Computed values

| formula | space group | method | shear modulus [GPa] | Young's modulus [GPa] |
|---|---|---|---|---|
| TbNi₂Ge₂ | I4/mmm | DFT (r2SCAN) | 55 | 145 |